formula & space group & system & theory & result \\
\hline
NO2 & P-1 & at 8 GPa & HSE06+D3 & theoretical smallest direct gap 3.749 eV \\
rhombohedral InHCl2 & R-3m, no. 166 & - & HSE & theoretical smallest direct gap 4.298 eV \\
TiSnSe4 & P2221 & on the lattice of TiSnS4 & r²SCAN & theoretical smallest direct gap 1.295 eV \\
tetragonal Ga2CuAsTe2 & I-4m2, no. 119 & - & GGA-PBEsol & shear modulus (Hill average) 29.45 GPa; Young's modulus (Hill average) 75.82 GPa; elastic constant C11 101.6 GPa; elastic constant C12 30.06 GPa; elastic constant C13 46.11 GPa; elastic constant C33 86.53 GPa \\
monoclinic ordered GaP0.25Sb0.75 & Cm, no. 8 & biaxially strained by -2.4% in the (001) plane, cell otherwise fixed & DFT-LDA & density of states within about 0.2 eV of the Fermi level 0.032 states/eV per atom \\
tetragonal Au3Ca2Sr & P4/mmm, no. 123 & - & PET-OMAD-S (machine-learned potential) & formation energy -0.72 eV per atom \\
tetragonal MgBaSi3 & I-4m2, no. 119 & - & HISS & elastic constant C33 55.75 GPa; elastic constant C44 12.42 GPa; Poisson's ratio (Hill average) 0.387; longitudinal speed of sound in a polycrystal 4.350 km/s; transverse speed of sound in a polycrystal 1.865 km/s; elastic Debye temperature 223.4 K \\
orthorhombic Al5PtNbTi & Pmm2, no. 25 & - & HSE & theoretical band gap 0.00 eV \\